DFT results

Task: estimate the r2SCAN+rVV10 and r2SCAN result for rhombohedral cadmium sulfide [#160] (remark: signs depend on the cell's orientation).
Answer: piezo coefficient d15 -15.5 pC/N, piezo coefficient d22 1.1 pC/N, piezo coefficient d31 -5.4 pC/N and piezo coefficient d33 10.4 pC/N